Calculated properties

Crystal, Symmetry, Functional, Result
U2Co3Al, "P63/mmc, #194", r²SCAN, nearest neighbours (Co–Al) 2.43 Å; nearest neighbours (U–U) 2.64 Å
Y6GaSe5, "C2/m, #12", r²SCAN, volume 24 Å³ per atom